First-principles data

Crystal; Space group; Theory; Bulk modulus [GPa]
Bi1 O2 Sm2; I4/mmm; r2SCAN; 73
ordered GaAs0.875P0.125; F-43m; r2SCAN; 74
Li7 Nb1 O6; R3; r2SCAN; 102
Co1 Fe3 Nb2; P6_3/mmc; r2SCAN+rVV10; 167